First-principles data

At the r2SCAN molecular dynamics level, the recoil ejection of O from the surface of rearranged form of bare β-Ga2O3(010) (kick along the outward normal to the O atom, which has 3 O-Ga bonds to the surface and lies 1.53 Å below the highest atom, 1.37 nm² cell at 0 K) (remark: not checked against measurements) shows an outward kinetic energy left to the O once it has escaped (estimated after a recoil of 8.658 eV) of 0.13 eV, an outward kinetic energy left to the O once it has escaped (estimated after a recoil of 9.463 eV) of 0.77 eV and an outward kinetic energy left to the O once it has escaped (estimated after a recoil of 10.28 eV) of 1.39 eV. According to r2SCAN molecular dynamics, the recoil ejection of O from the surface of fluorinated anatase TiO2(001), with 4.7 terminal F per nm² (1.28 nm² slab at 0 K, O launched along the outward normal from 0.91 Å below the top atom, 2 bonds to substrate Ti) (remark: not checked against measurements) has an outward kinetic energy left to the O once it has escaped (estimated after a recoil of 10.52 eV) of 0.28 eV and an outward kinetic energy left to the O once it has escaped (estimated after a recoil of 12.69 eV) of 2.87 eV.